First-principles data

* amorphous hydrogenated silicon carbide (a-SiC:H) containing 42 at.% hydrogen (Si₄₀C₄₄H₆₀ model), reaction Si-CH3 + H2S → Si-SH + CH4 of one molecule with one Si-CH3 bond, at one typical 1.88 Å bond of the attacked SiC4 unit, leaving-group C attached to 3 H and 1 Si, its other bonds at 106°, 108° and 120° to this one: r2SCAN+rVV10 (remark: this method missed its lab check on reaction energies; the glass is a bond-switching model) Gibbs free energy of reaction at 25 °C with the byproduct released to the gas phase and each gas at 1 bar -0.76 eV, Gibbs free energy of reaction at 400 °C with the byproduct released to the gas phase and each gas at 1 bar -0.72 eV, Gibbs free energy of reaction at 900 °C with the byproduct released to the gas phase and each gas at 1 bar -0.66 eV
* non-crystalline SrTiO₃, reaction Ti-O + HCl → Ti-Cl + H-O of one molecule with one Ti-O bond, at a single typical bond 1.8 Å long, where the attacked titanium has 4 Ti–O bonds and the leaving oxygen has 1 O–Ti and 3 O–Sr bonds, the reacting one at 109°, 114° and 124° to the others: r2SCAN+rVV10 (remark: this method missed its lab check on reaction energies; a learned potential made the glass; other bonds change too; the search is unsure in glasses with a metal; the molecule falls apart with no barrier; the attacked bond doesn't fully break; includes a lasting rearrangement of the glass) Gibbs energy of reaction Δ_rG (25 °C, all partial pressures 1 bar) 0.80 eV, Gibbs energy of reaction Δ_rG (400 °C, all partial pressures 1 bar) 1.39 eV, Gibbs energy of reaction Δ_rG (900 °C, all partial pressures 1 bar) 2.14 eV
* amorphous SiCN:H with a hydrogen content of 21 at.% (simulation cell Si₄₆N₃₂C₂₆H₂₈), reaction Si-H + HBr → Si-Br + H2 of one molecule with one Si-H bond, for one representative 1.5 Å bond, attacked Si with Si–H 1.50 Å and Si–C 1.82, 1.84 and 1.88 Å, leaving H bonded to 1 Si: r2SCAN+rVV10 (remark: this method missed its lab check on reaction energies; the glass is a bond-switching model; this glass's gap and easiest reactions may be those of defects) Gibbs free energy of reaction at 25 °C with the byproduct released to the gas phase and each gas at 1 bar -0.41 eV, Gibbs free energy of reaction at 400 °C with the byproduct released to the gas phase and each gas at 1 bar -0.31 eV, Gibbs free energy of reaction at 900 °C with the byproduct released to the gas phase and each gas at 1 bar -0.20 eV
* non-crystalline Zn₂SiO₄, reaction Si-O + NH3 → Si-NH2 + H-O of one molecule with one Si-O bond, attack at Si with 4 O nearest neighbors, breaking a typical 1.64 Å bond to O, which has 1 Si and 2 Zn neighbors and bond angles of 121° and 125° with that bond: r2SCAN+rVV10 (remark: this method missed its lab check on reaction energies; a learned potential made the glass; other bonds change too; the search is unsure in glasses with a metal) Gibbs energy of reaction Δ_rG (25 °C, all partial pressures 1 bar) 1.82 eV, Gibbs energy of reaction Δ_rG (400 °C, all partial pressures 1 bar) 2.49 eV, Gibbs energy of reaction Δ_rG (900 °C, all partial pressures 1 bar) 3.34 eV
* amorphous Si₄₄O₆₆ (SiOₓ, x = 1.5), reaction Si-O + NH3 → Si-NH2 + H-O of one molecule with one Si-O bond, one bond chosen as representative, 1.61 Å long, coordination 4 O at the attacked Si and 2 Si at the leaving O, angle at that O 165°: r2SCAN+rVV10 (remark: this method missed its lab check on reaction energies; the glass is a bond-switching model; other bonds change too) Gibbs energy of reaction Δ_rG (25 °C, all partial pressures 1 bar) 1.86 eV, Gibbs energy of reaction Δ_rG (400 °C, all partial pressures 1 bar) 2.49 eV, Gibbs energy of reaction Δ_rG (900 °C, all partial pressures 1 bar) 3.29 eV
* fluorosilicate glass (SiOF) with 7% F (modelled as Si36F8O68), reaction Si-F + H2S → Si-SH + HF of one molecule with one Si-F bond, at one 1.58 Å bond picked for a low transition state, with the attacked Si bonded to 1 F and 3 O, and the leaving F to 1 Si: r2SCAN+rVV10 (remark: this method missed its lab check on reaction energies; the glass is a bond-switching model) Gibbs free energy of reaction at 25 °C with the byproduct released to the gas phase and each gas at 1 bar 0.92 eV, Gibbs free energy of reaction at 400 °C with the byproduct released to the gas phase and each gas at 1 bar 0.94 eV, Gibbs free energy of reaction at 900 °C with the byproduct released to the gas phase and each gas at 1 bar 0.95 eV
* non-crystalline ZnSnO₃, reaction Zn-O + H2O → Zn-OH + H-O of one molecule with one Zn-O bond, for one 2 Å Zn–O bond chosen for a low-energy transition state, attacked Zn bonded to 4 O, leaving O bonded to 2 Zn and 1 Sn at 97° and 125° to that bond: r2SCAN+rVV10 (remark: this method missed its lab check on reaction energies; a learned potential made the glass; other bonds change too; the search is unsure in glasses with a metal; includes a lasting rearrangement of the glass) Gibbs energy of reaction Δ_rG (25 °C, all partial pressures 1 bar) 0.56 eV, Gibbs energy of reaction Δ_rG (400 °C, all partial pressures 1 bar) 1.24 eV, Gibbs energy of reaction Δ_rG (900 °C, all partial pressures 1 bar) 2.12 eV
* hydrogenated amorphous carbon (a-C:H) with 36% H (modelled as C96H54), reaction C=C + NH3 → C(NH2)-CH of one molecule with one C=C bond, at one 1.32 Å bond picked as typical, with the attacked C bonded to 3 C, and the double bond's other C to 3 C at angles of 116° and 126° to the bond: r2SCAN+rVV10 (remark: this method missed its lab check on reaction energies; the glass is a bond-switching model) Gibbs energy of reaction Δ_rG (25 °C, all partial pressures 1 bar) 1.96 eV, Gibbs energy of reaction Δ_rG (400 °C, all partial pressures 1 bar) 2.66 eV, Gibbs energy of reaction Δ_rG (900 °C, all partial pressures 1 bar) 3.56 eV